DFT results

compound  symmetry  case  theory  remark  result
hydroxylated α-Al2O3 substrate, (0001) face, bridging OH site density 15.3 nm⁻²  -  reaction O-H* + O-SiH(NMe2)2* → (O)2SiH(NMe2)* + HNMe2 (later ligand exchange; following O-H* + SiH(NMe2)3 → O-SiH(NMe2)2* + HNMe2; the grafted Si is bonded to one O of the surface), 1.37 nm² slab cell  r²SCAN+rVV10  -  ZPE correction to Ea -0.08 eV
N diffusion along the Σ13 (320)[001] symmetric tilt grain boundary in fcc Cu  -  -  PBEsol  the same calculation in r2SCAN missed its lab check  segregation energy referenced to the solute's lowest-energy site in bulk Cu (negative values favor segregation) -0.79 eV
amorphous Ga-Zn mixed oxide with a molar Ga-to-Zn ratio of 2:1  -  Ga atom (neighbours O at 1.81, 1.83, 1.86 and 1.87 Å; nearest metal Zn at 3.13 Å; 6.2 Å from the defect) at an O vacancy holding one H (charge 0; as H on metal; the missing O was bonded to 2 Ga and 1 Zn; nearest metals Ga at 1.8 Å, Ga at 1.8 Å, Zn at 2.2 Å, Ga at 3.0 Å and Zn at 3.1 Å)  LAK on r²SCAN geometries  a learned potential made the glass; this form is never the stable one in HSE06  s-orbital spin population in the atom's PAW sphere 0.002 electrons; p-projected spin density integrated over the atomic PAW sphere 0.002 electrons; net spin of d character in the atom's projector augmented-wave sphere 0.000 electrons
polar o-HfO2 with 6.25% of the cations replaced by Ce  -  uniform switching with polar-spacer interchange, (001) film, ε_biax = +3%, one quasirandom Hf30Ce2O64 cell  r²SCAN+rVV10  not checked against measurements; the path passes a structure below both polar states  polarisation switching barrier 7.2 meV per formula unit
bixbyite In2O3  Ia-3  point defect Co_In, S6-symmetric In site, q = +1, 1 unpaired electron(s), no free-carrier scattering, 1×10²⁰ cm⁻³  PBEsol (partly with r²SCAN force constants) + T-matrix and Boltzmann transport  the same calculation in r2SCAN missed its lab check on dopants that give free carriers; the defect's scattering is probably a little low; leaves out scattering by the defect's spin or reorientation; the change in the bonds probably reaches beyond the atoms calculated; sensitive to a small gap between the defect's levels  average rate of phonon scattering by defects at 0.5 THz from bond-stiffness changes alone 0.0073 ns⁻¹; average rate of phonon scattering by defects at 1 THz from bond-stiffness changes alone 0.11 ns⁻¹; average rate of phonon scattering by defects at 1.5 THz from bond-stiffness changes alone 0.61 ns⁻¹; average rate of phonon scattering by defects at 2 THz from bond-stiffness changes alone 2.5 ns⁻¹; average rate of phonon scattering by defects at 3 THz from bond-stiffness changes alone 30 ns⁻¹; average rate of phonon scattering by defects at 4 THz from bond-stiffness changes alone 56 ns⁻¹
reaction SiH2Cl2* → SiH2Cl* + Cl* on Si-terminated MnP-type RhSi(011) (axes b < a < c) precovered with 4.4 CH2CHCH2 per nm²  -  simulation cell of 1.58 nm² in the surface plane  harmonic transition-state theory on optB88-vdW//rev-vdW-DF2  the same calculation in rev-vdW-DF2 missed its lab check on clean surfaces' barriers; the layer rearranges into a higher form than its reference, and a lower one may exist; the barrier may be too high, as the path starts above the reactants' lowest state  log10 of the backward rate constant in site⁻¹ s⁻¹ at 300 °C and unit coverages -9.1
3C-SiC  F-43m  Cl on C's site, charge +2, 1 unpaired electron, no free-carrier scattering, 1e20 defects/cm³  PBEsol (partly with r²SCAN force constants) + T-matrix and Boltzmann transport  the same calculation in r2SCAN missed its lab check on dopants that give free carriers; the defect's scattering is probably a little low; leaves out scattering by the defect's spin or reorientation; may not be converged in the phonon mesh; from a small supercell, whose images affect the defect strongly  kL (T = 200 K) 350 W/m-K; kL (T = 400 K) 171 W/m-K; kL (T = 600 K) 119 W/m-K
initially bare Rh(100), after adsorbing 13.9 Cl per nm²  -  1.15 nm² cell  RPBE//r²SCAN+rVV10  a rebuilt layer, which a real surface needn't reach; r2SCAN+rVV10 missed its lab check on level shifts; r2SCAN+rVV10's magnetism here may be an artefact  work function (WF) 6.57 eV; work function change relative to the unmodified surface 1.65 eV